First-principles data

O_i in the interface region of Al₂O₃ on As-terminated In₀.₅Ga₀.₅As(001), 0.0 Å into the amorphous Al2O3 from interface 1, the upper As-terminated (001) face of In0.5Ga0.5As against Al2O3, bonded to 2 Al + 1 Ga at charge 0, bonded to 2 Al at charge -2 by HSE06 (remark: one site in one model; one charge is only metastable; the glass itself may hold the carrier; the defect moves or rebonds away from this site; this method missed its lab check) -> transition level above valence band of In0.5Ga0.5As (0/-2) 0.99 eV, transition level below conduction band of In0.5Ga0.5As (0/-2) -0.47 eV, transition level above valence band of amorphous Al2O3 (0/-2) 5.06 eV, transition level below conduction band of amorphous Al2O3 (0/-2) 0.38 eV